- splitting of chemisorbed CH$_3$CH into adsorbed CH$_2$CH and a hydrogen adatom on Si-terminated MoSi$_2$(112) with the tetragonal structure: rev-vdW-DF2 C-H distance in the transition state (breaking bond) 1.64 Å, magnitude of the transition state's imaginary frequency (rigid slab) 1013 cm-1, net Bader charge on the adsorbate in the transition state -1.15 e, zero-point correction to the forward barrier -0.16 eV
- gas-phase ion-pair formation e⁻ + AuMe2(PMe3) → AuMe(PMe3)⁺ + CH3⁻ + e⁻: r2SCAN-D4//ωB97X-D3(BJ) (remark: not checked against measurements) thermochemical threshold energy at 0 K 7.95 eV
- densified vitreous SiO$_2$, one H2O molecule, at one cell's bottleneck, in a ring of 10 Si and 10 O atoms, centred 1.91 Å from the nearest atom of the undisturbed glass, closest contact H to O 1.69 Å: PBE0-D3(BJ) on r2SCAN+rVV10 geometries (remark: not checked against measurements; the glass is a bond-switching model) barrier to permeation (highest point of the easiest path through the glass, relative to the free gas) 0.61 eV, barrier to diffusion (highest point of the easiest path through the glass, relative to the lowest site) 1.10 eV
- van der Waals heterostructure of monolayer SnSe$_2$ on polar monolayer In$_2$S$_3$ (α-In$_2$Se$_3$ structure), 1×1 on 1×1 cells, the polar layer strained to fit, the polar layer's dipole away from SnSe2, which lies on its sixfold side: optB86b-vdW (remark: not checked against measurements) interlayer binding energy 20.55 meV/Å², interlayer spacing between the facing atomic planes 2.910 Å, electrostatic potential step (vacuum above minus below) -1.365 V
- the gas-phase reaction HfCpH3 → HfCpH2 + H: CCSD(T)//PBE0-D3(BJ) (remark: not checked against measurements) bond dissociation enthalpy at 298 K 331.7 kJ/mol
- rhodium interstitial in amorphous Mo$_2$C, relaxed from the largest voids, mean over sites: r2SCAN meta-GGA (remark: this method missed its lab check; a learned potential made the glass; some hops end in hardly any well; single hops understate the barrier to diffusion) barrier of the easiest single hop 2.13 eV, solution energy at the easiest hop's saddle (against bulk Rh) 2.85 eV
- gaseous AlCl(NEt2)⁻, singlet, anion of: chloro(diethylamido)aluminium: ωB97X-D3(BJ) Hirshfeld charge on the Al atom -0.13 e, Hirshfeld charge on the Cl atom -0.41 e, Hirshfeld charge on the diethylamido ligand -0.46 e
- isolated Cu adatom on Ru(0001) whose top layer contains Ir at a fraction of 1/4: r2SCAN+rVV10 (remark: the added element's arrangement is assumed) distance to the nearest Ru atom (at the easiest hop's saddle) 2.43 Å, height above the clean surface's outermost atom (at the easiest hop's saddle) 1.94 Å, Bader charge (at the easiest hop's saddle) 0.12 e, magnitude of its Hirshfeld spin moment (at the easiest hop's saddle) 0.00 μB
- 3L-WS$_2$ with AbA/CaC/AbA stacking order, sites lettered from the bottom, anions in capitals: DFT-LDA (remark: not checked against measurements) lattice constant (fixed at the lone layer's) 3.131 Å, electrostatic potential step (vacuum above minus below) 0.0 mV, out-of-plane 2D polarization (positive upward) 0.000 pC/m
- N dangling bond (backed by three Ga) with added H near the interface of SiO2 on the polar faces of GaN, 1.1 Å into the GaN from interface 2, the N face, (000-1), of GaN against SiO2: HSE06 hybrid DFT (remark: one site in one model; a lower structure may be missing; not checked against measurements) binding energy (positive if bound) relative to interstitial H 4.8 Å into the GaN (Fermi level at the VBM of GaN) 2.02 eV, binding energy (positive if bound) relative to interstitial H 4.8 Å into the GaN (Fermi level at mid-gap of GaN) 3.62 eV, binding energy (positive if bound) relative to interstitial H 4.8 Å into the GaN (Fermi level at the CBM of GaN) 2.98 eV
- non-crystalline Al$_2$O$_3$ with 7.2 surface OH groups per square nanometer, reaction [C4H7O2]* + MoCl5 → Cl* + [C4H7O2]MoCl4* at a full inhibitor layer of butanoic acid (bound by nPrCOOH + OH* → C4H7O2* + H2O; 4.5 per nm²), less one molecule per cell,, 1.11 nm² cell: rev-vdW-DF2//r2SCAN+rVV10 (remark: not checked against measurements; an unconfirmed saddle; one patch of a glass that a learned potential made; the reference layer relaxed to a lower form; the slab has a lower form) transition-state energy (relative to the separated reactants) 0.66 eV, activation barrier (from the adsorbed state) 1.86 eV
- B3 AlAs, Sb substituting for As, neutral, 1e20 defects/cm³: PBEsol (partly with r2SCAN force constants) + T-matrix and Boltzmann transport (remark: the same calculation in r2SCAN missed its lab check) mean phonon-defect scattering rate from the mass change alone (0.5 THz) 0.0080 ns⁻¹, mean phonon-defect scattering rate from the mass change alone (1 THz) 0.17 ns⁻¹, mean phonon-defect scattering rate from the mass change alone (1.5 THz) 1.5 ns⁻¹, mean phonon-defect scattering rate from the mass change alone (2 THz) 14 ns⁻¹, mean phonon-defect scattering rate from the mass change alone (3 THz) 16 ns⁻¹, mean phonon-defect scattering rate from the mass change alone (4 THz) 14 ns⁻¹
- isolated neutral Li–Cs atom pair, lowest electronic state found, relative to the separate atoms: scalar-relativistic CCSD(T) (remark: not checked against measurements) interaction energy (0.35 Å apart) 965.1 eV, interaction energy (0.4 Å apart) 701.7 eV, interaction energy (0.45 Å apart) 526.9 eV, interaction energy (0.5 Å apart) 404.1 eV, interaction energy (0.6 Å apart) 245.8 eV, interaction energy (0.7 Å apart) 154.4 eV
- β-Si$_3$N$_4$, Au substituting for Si, charge +1, spin 1, about C1 symmetry, nucleus: N with 2 Si at 1.69 to 1.70 Å and 1 Au at 2.14 Å, 3.14 Å from the atom with the most spin: r2SCAN on HSE06 geometries (remark: in a test radical the isotropic part was over 25% off the all-electron value) isotropic ¹⁴N hyperfine coupling a 25.2 MHz, axial ¹⁴N hyperfine coupling b (A∥ = a + 2b) 8.62 MHz
- oxygen-vacancy–hydrogen complex near the interface of an amorphous HfO$_2$ film on amorphous InGaZnO$_4$, 1.9 Å into the amorphous HfO2 from interface 1: r2SCAN meta-GGA (remark: one site in one model; one charge is only metastable; the passivant doesn't stay bonded at the defect; includes a wider rearrangement of the stack; the same calculation in HSE06 missed its lab check) transition level above valence band of amorphous InGaZnO4 (+3/+1) 2.97 eV
- gas-phase dissociative ionization e⁻ + TaEtCl → TaCl⁺ + C2H5 + 2 e⁻: PBE0-D3(BJ)//ωB97X-D3(BJ) (remark: not checked against measurements; a ground state's spin is unsure) thermochemical threshold energy at 0 K 10.52 eV